DFT results

ωB97X-D3(BJ) gives the pre-reactive complex for the protonolysis reaction Nb(OH)2Cl3 + H2O → Nb(OH)3Cl2 + HCl in the gas phase (spin singlet) a Nb-Cl distance (bond that the reaction breaks) of 2.35 Å, a Nb-Cl Mayer bond order (bond that the reaction breaks) of 0.99, a H-O distance (bond that the reaction breaks) of 0.97 Å, a H-O Mayer bond order (bond that the reaction breaks) of 0.94, a Nb-O distance (bond that the reaction forms) of 2.35 Å and a Nb-O Mayer bond order (bond that the reaction forms) of 0.34.